DFT results

rev-vdW-DF2//r2SCAN+rVV10 gives a neutral S atom on Si's site in H-terminated Si(001)-(2×1) slab with both in-plane lattice constants changed by −3.0% (computational cell spanning 2.22 nm^2) (remark: r2SCAN+rVV10 missed its lab check; a carrier lies partly on the slab's underside) a segregation energy from the ninth atomic layer to the fourth atomic layer (under a dimer row) (negative if favourable) of 0.07 eV and a segregation energy from the ninth atomic layer to the sixth atomic layer (negative if favourable) of 0 eV.